DFT (r2SCAN) run on WHf3Se5Te3 (P3m1, no. 156), on the lattice of WMo3Se5Te3 finished: electronic DOS in a window of about ±0.4 eV centered on the Fermi energy = 0.375 states/eV per atom